First-principles data

fcc Sc was studied in SCAN, where its N(E) within ~0.2 eV of E_F equals 1.947 states/eV per atom and its Fermi velocity averaged over the Fermi surface equals 2.778 10⁵ m/s.
rock-salt InSe (space group Fm3̄m) was studied in r²SCAN, where its N(E) within ~0.2 eV of E_F equals 0.496 states/eV per atom and its Fermi velocity averaged over the Fermi surface equals 8.265 10⁵ m/s.
Within r²SCAN, a (100) slab of IrO₄Ti (~10 Å thick ({110} of the parent tetragonal lattice), outermost O replaced by S) is found to have a N(E) within ~0.2 eV of E_F of 0.560 states/eV per atom.
orthorhombic AuCu₂Sn(001) surface (space group Cmcm) (4.4 Å slab) was studied in PBE+D3(BJ), where its N(E) within ~0.2 eV of E_F equals 0.488 states/eV per atom.
tetragonal C₂GeSi₂Sn(100) surface (space group I4̄m2) (5.2 Å slab) was studied in r²SCAN (remark: doubtful: the cells may differ in a second way, such as a distortion that only some of them made, so their differences needn't come from the stated change), where its N(E) within ~0.2 eV of E_F equals 0.394 states/eV per atom.
Sn2SiGe3 (space group P3m1) was studied in WC, where its N(E) within ~0.2 eV of E_F equals 0.062 states/eV per atom.
Within r²SCAN, PtSn4 (space group Ccce) (remark: doubtful) is found to have a N(E) within ~0.2 eV of E_F of 0.269 states/eV per atom.
monoclinic HfTi(010) surface (space group Cm) (4.6 Å slab) was studied in GGA-PBEsol, where its N(E) within ~0.2 eV of E_F equals 1.581 states/eV per atom.
Within GGA-PBE, In2Al5 (space group R-3m) is found to have a N(E) within ~0.2 eV of E_F of 0.438 states/eV per atom.
hcp Fe(0001) surface (9.6 Å slab) was studied in rSCAN (remark: doubtful), where its N(E) within ~0.2 eV of E_F equals 1.613 states/eV per atom.
Within r2SCAN+rVV10, a two-dimensional (2D) nanosheet of CdI2-type FeI₂ (1 monolayer) (remark: not the ground state) is found to have a N(E) within ~0.2 eV of E_F of 0.887 states/eV per atom, a spin polarisation of the electronic states near the Fermi level of -100 % and a max. atomic spin moment m_s of 3.505 μ_B.
Within optB88-vdW, rhombohedral Bi₂GeSe₂Te₂(101̄1) surface (space group R3̄m) (10.7 Å slab) (remark: doubtful) is found to have a N(E) within ~0.2 eV of E_F of 0.200 states/eV per atom.
cubic Co(111) surface (space group Fm3̄m) (4.0 Å slab) was studied in GGA-PBEsol (remark: doubtful), where its N(E) within ~0.2 eV of E_F equals 2.836 states/eV per atom.
Within GGA-PBE, the (010) surface of Nb2WCN2 (space group Amm2) (8.8 Å film) is found to have a N(E) within ~0.2 eV of E_F of 0.471 states/eV per atom.
Within GGA-PBEsol, orthorhombic N₅Nb₂Ti₃(001) surface (space group Immm) (15.2 Å slab) is found to have a N(E) within ~0.2 eV of E_F of 0.481 states/eV per atom.
AuCu3-type Sn₃Y(111) surface (space group Pm3̄m) (8.1 Å slab) was studied in GGA-PBE, where its N(E) within ~0.2 eV of E_F equals 0.496 states/eV per atom.